DFT results

## parallel bilayer of WSi2N4 on MoSi2N4 midway between AbBcBbA BcCaCcB and AbBcBbA CaAbAaC stacking, sites lettered from the bottom, anions in capitals, strained to a common lattice
HSE06-D3(BJ) on r2SCAN+rVV10 geometries results
remark: not checked against measurements; sensitive to the layer spacing, which this method didn't relax
energy relative to AbBcBbA BcCaCcB stacking: 17.47 meV per unit cell

## a parallel bilayer of MoSi2N4 in AbBcBbA AbBcBbA stacking, sites lettered from the bottom, anions in capitals
HSE06-D3(BJ) on r2SCAN+rVV10 geometries results
remark: not checked against measurements; sensitive to the layer spacing, which this method didn't relax
energy relative to AbBcBbA BcCaCcB stacking: 88.14 meV per unit cell

## parallel bilayer of WSi2N4 with its upper layer shifted 1/6 of the cell's long diagonal from AbBcBbA AbBcBbA stacking, sites lettered from the bottom, anions in capitals, AbBcBbA BcCaCcB is at 1/3
r2SCAN+rVV10 results
remark: not checked against measurements
energy relative to AbBcBbA BcCaCcB stacking: 38.24 meV per unit cell
interlayer separation measured between the facing planes of atoms: 3.254 Å
electrostatic potential difference (vacuum above minus vacuum below): 26.7 mV